Calculated properties

According to DFT-PBEsol, Ga2 Ta1 Zr3 (space group P3̄m1) (at the lattice parameters of Zr₃TaSn₂) has a density of states within about 0.2 eV of the Fermi energy of 0.907 states/eV per atom.
At the DFT-PBEsol level, Mo1 W5 (space group C2/m) (+1.2% equibiaxial strain in (100)) shows a density of states within about 0.2 eV of the Fermi energy of 0.493 states/eV per atom, an E_strained − E_unstrained of 7.691 meV per atom and an average in-plane normal stress (+ tensile, − compressive) of 6.745 GPa.
At the DFT (LDA) level, Cu1 Pd1 Pt1 Ru1 (space group F4̄3m) (at the lattice parameters of FePtPdCu) shows a density of states within about 0.2 eV of the Fermi energy of 1.435 states/eV per atom, a Fermi velocity averaged over the Fermi surface of 2.171 10⁵ m/s, a spin polarisation near the Fermi level of -15.90 % and a largest atomic spin magnetic moment of 0.902 μB.
According to DFT-r2SCAN, In2 O6 Pd1 Sn1 (space group R3) has a density of states within about 0.2 eV of the Fermi energy of 0.706 states/eV per atom.
According to HSE12, Ag8 Ni1 (space group I4/mmm) ((001) in-plane biaxial strain of +3%, no out-of-plane cell relaxation) (remark: doubtful) has a density of states within about 0.2 eV of the Fermi energy of 0.229 states/eV per atom.
According to DFT-HSE06, Ag1 Cu4 Ga1 (space group Cmmm) has a density of states within about 0.2 eV of the Fermi energy of 0.236 states/eV per atom.
According to DFT-PBEsol, Mo1 N4 Ru2 Ti1 (space group P3̄m1) (P = 12 GPa) has a density of states within about 0.2 eV of the Fermi energy of 0.736 states/eV per atom.
According to DFT-HSE06, hexagonal Ni₂In (space group P6₃/mmc) has a density of states within about 0.2 eV of the Fermi energy of 0.391 states/eV per atom.
According to DFT-r2SCAN, Cr2 Ti1 (space group Fd3̄m) (P = 12 GPa) has a density of states within about 0.2 eV of the Fermi energy of 0.483 states/eV per atom.
At the DFT-r2SCAN level, Mn1 Pd1 S2 (space group R3̄m) (remark: doubtful: it relaxed to a cell whose proportions differ from the given one's by over 8%) shows a density of states within about 0.2 eV of the Fermi energy of 0.399 states/eV per atom, a Fermi velocity averaged over the Fermi surface of 3.414 10⁵ m/s, a spin polarisation near the Fermi level of 26.40 % and a largest atomic spin magnetic moment of 3.375 μB.
According to vdW-DF, Co1 Ru3 W1 (space group Cm) (uniaxial [001] strain of +1%) has a density of states within about 0.2 eV of the Fermi energy of 1.012 states/eV per atom.
At the DFT-PBEsol level, Ag2 Co1 Si1 Te4 (space group I4̄2m) shows a density of states within about 0.2 eV of the Fermi energy of 0.697 states/eV per atom, a spin polarisation near the Fermi level of -31.10 % and a largest atomic spin magnetic moment of 1.357 μB.
According to DFT-r2SCAN, Co1 In1 S2 (space group R3̄m) (at the lattice parameters of AuCoS₂) has a density of states within about 0.2 eV of the Fermi energy of 0.248 states/eV per atom and a Fermi velocity averaged over the Fermi surface of 4.639 10⁵ m/s.
At the DFT-HSE06 level, ScIrCoB2 (space group I-4m2) shows a density of states within about 0.2 eV of the Fermi energy of 0.285 states/eV per atom, a polycrystalline shear modulus in the Voigt-Reuss-Hill approximation of 134.2 GPa, a VRH Young's modulus of 328.1 GPa, a single-crystal elastic constant C11 of 391.5 GPa, a single-crystal elastic constant C12 of 147.9 GPa and a single-crystal elastic constant C13 of 110.9 GPa.
At the DFT-r2SCAN level, Pb2SiGe2 (space group Cm) (-1% uniaxial strain along [100]) (remark: doubtful: the average over energy may be far from the value at the Fermi level itself, and can even change the other way) shows a density of states within about 0.2 eV of the Fermi energy of 0.142 states/eV per atom.
According to DFT (LDA), Cu1 Pt2 Zn1 (space group Cmmm) has a density of states within about 0.2 eV of the Fermi energy of 0.403 states/eV per atom and a Fermi velocity averaged over the Fermi surface of 6.454 10⁵ m/s.
According to DFT-HSE06, Hf3MoC4 (space group I4/mmm) has a density of states within about 0.2 eV of the Fermi energy of 0.276 states/eV per atom.
According to HSEsol, Mo4IrRhNi2 (space group P4/mmm) has a density of states within about 0.2 eV of the Fermi energy of 0.487 states/eV per atom, a polycrystalline shear modulus in the Voigt-Reuss-Hill approximation of 138.3 GPa, a VRH Young's modulus of 361.6 GPa, a single-crystal elastic constant C11 of 411.1 GPa, a single-crystal elastic constant C12 of 303.2 GPa and a single-crystal elastic constant C13 of 228.3 GPa.
At the DFT-HSE06 level, Co1 Ni4 Pd1 (space group C2/m) (uniaxial [100] strain of -1.5%) (remark: doubtful: the cells may be in different spin or electronic states, so their differences needn't come from the stated change) shows a density of states within about 0.2 eV of the Fermi energy of 0.311 states/eV per atom, a spin polarisation near the Fermi level of -31.68 % and a largest atomic spin magnetic moment of 2.106 μB.
According to MVS, Cu1 Ga1 La1 (space group P6₃/mmc) has a density of states within about 0.2 eV of the Fermi energy of 0.983 states/eV per atom.
According to DFT (LDA), B1 N3 Zr4 (space group Pm3̄m) (P = 4 GPa) has a density of states within about 0.2 eV of the Fermi energy of 0.318 states/eV per atom.
According to r2SCAN+SOC, Ir1 Pd3 Y2 (space group R3̄m) (P = 8 GPa) has a density of states within about 0.2 eV of the Fermi energy of 0.724 states/eV per atom.
According to DFT-r2SCAN, Mn2N (space group P63/mmc) has a density of states within about 0.2 eV of the Fermi energy of 0.822 states/eV per atom, a polycrystalline shear modulus in the Voigt-Reuss-Hill approximation of 202.8 GPa, a VRH Young's modulus of 509.1 GPa, a single-crystal elastic constant C11 of 610.2 GPa, a single-crystal elastic constant C12 of 169.7 GPa and a single-crystal elastic constant C13 of 212.6 GPa.
According to N12, S2 Se4 V2 W1 (space group P3m1) has a density of states within about 0.2 eV of the Fermi energy of 0.506 states/eV per atom, a spin polarisation near the Fermi level of -3.89 % and a largest atomic spin magnetic moment of 0.589 μB.